Computed values

Zr4C3O (Pm-3m)
functional: DFT-PBEsol
remark: doubtful: the cell and its end members may not have kept one structure
E_mix (ref. ZrC and ZrO, both Fm-3m): -116.5 meV per atom

Zr4CO3 (#221)
functional: RPA@r²SCAN
remark: doubtful: the cell and its end members may not have kept one structure
E_mix (ref. ZrC and ZrO, both Fm-3m): -93.32 meV per atom